SnGe2Se6 [C2/m], on the lattice of SnPt2Se6 by r2SCAN+rVV10 -> density of states within about 0.2 eV of the Fermi energy 0.239 states/eV per atom
Mg2Al2Se3Te2 [P-3m1] by LDA+U -> reciprocal of the direction-averaged inverse hole effective mass 0.549 m₀
Hf2VSSe5 [P3m1] by DFT-HSE06 -> maximum local spin moment 1.350 μ_B
M'-type LuTaO4 by WC (remark: doubtful: it includes the strain energy of another functional's geometry) -> formation energy -3.28 eV per atom
ordered Mg0.4Cd0.6Se [I-4m2] by DFT-PBEsol -> polycrystalline shear modulus in the Voigt-Reuss-Hill approximation 15.05 GPa, E_Hill 41.05 GPa, second-order elastic constant C11 76.14 GPa, second-order elastic constant C12 31.89 GPa, second-order elastic constant C13 44.41 GPa
SrMg3SnN4 [Cm], (001) biaxial strain, ε = +2.25% by DFT-PBEsol -> volume 14.3 Å3/atom
ZrAgAl [I4mm] by DFT-PBEsol -> electron-phonon resistivity at 300 K 15.8 uOhm cm
Zn2HfO4 [Imma] by PET-MAD-S 1.6 (machine-learned potential) -> incompressibility 159 GPa